Computed values

Within r²SCAN, the Li/SiGe(001) interface is found to have an interfacial energy σ of -0.950 J m-2.